Formula  System  Functional  Remark  Result
α-Ge  V_Ge-Sb_Ge complex, at the measured lattice, charge -3, atom: Ge with 4 Ge at 2.49 to 3.20 Å, 2.0 Å from the defect  HSE06 ΔSCF on r²SCAN geometries  such values missed their lab check; one k-point can split like atoms by about 0.3 eV  E_B(Ge 2p) − E_B(Ge 2p, perfect crystal) -1.22 eV
fully strained Si0.5Ge0.5 on Si(001)  Ge atom (bonded to 3 Si at 2.41 to 2.46 Å; 3.5 Å from the defect's centre; 0.5 Å into the Si0.5Ge0.5 from the interface) at a Si vacancy (charge -2; 2.0 Å into the Si from the interface) in a stack  HSE06 ΔSCF  atoms' shifts narrowly missed their lab check; one small model of the interface  defect-induced shift in the Ge 2p binding energy of the same atom -1.08 eV